| Crystal | Space group | Functional | K_0 [GPa] |
|---|---|---|---|
| Cd₆SSe₂Te₃ | Cm, no. 8 | PBE | 40 |
| AlInO₃ | R3c, no. 161 | MACE-MPA-0 (machine-learned potential) | 167 |